Crystal & Space group & Functional & Result \\
\hline
MoIr3 & P63/mmc & DFT-r2SCAN & net magnetization 0.00 Bohr magnetons per atom \\
RbSr2BiO5 & Pnma & DFT-HSE06 & theoretical bandgap 2.69 eV \\